{"compound": "monoclinic Al7BN8", "space_group": "Cm, no. 8", "system": "substitutional calcium on the boron site, alloy with an ordered atomic arrangement", "method": "DFT (r2SCAN)", "Q_Bader(Ca), q = -1 [e]": 1.43}